{"formula": "DyCu2Ge2", "sg": "I4/mmm", "xc": "DFT-r2SCAN", "electrons per atom (filled shells, Dy 5d)": 2.3, "band centre from the Fermi level (filled shells, Dy 5d) [eV]": -2.97, "electrons per atom (filled shells, Cu 3d)": 9.7, "band centre from the Fermi level (filled shells, Cu 3d) [eV]": -3.67, "electrons per atom (filled shells, Ge 4s)": 1.4, "band centre from the Fermi level (filled shells, Ge 4s) [eV]": -9.47}
{"formula": "monoclinic O9S3V", "sg": "Cc", "xc": "r2SCAN+U", "electrons per atom (filled shells, V 3d)": 3.2, "band centre from the valence band top (filled shells, V 3d) [eV]": -1.10, "electrons per atom (filled shells, S 3p)": 1.5, "band centre from the valence band top (filled shells, S 3p) [eV]": -7.22, "electrons per atom (filled shells, O 2p)": 4.6, "band centre from the valence band top (filled shells, O 2p) [eV]": -4.99}
{"formula": "orthorhombic AlAs3Ba3", "sg": "Cmce", "xc": "r2SCAN+rVV10", "electrons per atom (filled shells, Ba 5p)": 6.0, "band centre from the valence band top (filled shells, Ba 5p) [eV]": -13.23, "electrons per atom (filled shells, Al 3p)": 2.0, "electrons per atom (filled shells, As 4s)": 1.7, "band centre from the valence band top (filled shells, As 4s) [eV]": -9.57, "electrons per atom (filled shells, As 4p)": 4.6}
{"formula": "monoclinic CaC8O4F4·4H2O", "sg": "P21/m", "xc": "r2SCAN+rVV10", "electrons per atom (filled shells, F 2p)": 5.3, "band centre from the valence band top (filled shells, F 2p) [eV]": -5.77}